Computed values

1. rhombohedral Bi2Te3 (space group R-3m), Sn_Te, at the 6c lattice site, which has 3 bismuth and 2 tellurium atoms as neighbours (mean distance 3.36 Å): r2SCAN+rVV10 (remark: this charge state isn't settled) nearest-neighbour Sn–Te distance, charge state +4 2.84 angstrom, Sn off-site displacement, q = +4 1.88 angstrom, nearest-neighbour Sn–Te distance, charge state +2 2.94 angstrom, Sn off-site displacement, q = +2 1.03 angstrom